MS-B86bl run on Pb₃S₂Br₂, (001) film, slab thickness of about 8 Å, indexed in the ordered cell, Br atoms nearest the surface replaced with Cl finished: electron affinity = 3.36 eV